At the rev-vdW-DF2 level, CH3O(ads) on Rh(111) (periodic surface cell of 1.01 square nanometres) (remark: at best metastable in rev-vdW-DF2) shows a Φ(θ = 11.9 nm⁻²) of 3.92 eV and a mean Bader partial charge summed over each adsorbate, at 11.9 adsorbates per square nanometer of -0.42 e.
According to scalar-relativistic Hartree-Fock, an isolated pair of neutral Cd and Au atoms (lowest electronic state found, relative to the separate atoms) (remark: not checked against measurements) has an interatomic potential at 1.5 Å of 39.26 eV, an interatomic potential at 1.6 Å of 25.53 eV, an interatomic potential at 1.8 Å of 10.44 eV, an interatomic potential at 2 Å of 3.893 eV, an interatomic potential at 2.2 Å of 1.131 eV and an interatomic potential at 2.4 Å of 0.050 eV.
According to r2SCAN+rVV10, the reaction benzotriazole → C6H5N3* (with its ring open) on bare Ru(0001) slab (1.01 nm² periodic slab model) (remark: this method missed its lab check on barriers) has an energy barrier with respect to the adsorbed state of 0.22 eV and an ETS − E(separated reactants) of -2.93 eV.
According to DFT-LDA, (La, Ga) co-substituted perovskite SrTiO3 (1 La on Sr sites and 1 Ga on Ti sites per 8 formula units) (one quasirandom arrangement, vanishing stress tensor, sp. gr. P1, pseudocubic directions labeled so that a ≤ b ≤ c) (remark: not checked against measurements; functionals disagree on how polar it is; omits the quantum motion that keeps real SrTiO3 non-polar; includes local shifts around the defects) has a polar displacement parallel to a averaged over titanium sites of 0.002 angstrom, an average polar displacement of Ti along b of 0.004 angstrom and an average polar displacement of Ti along c of 0.004 angstrom.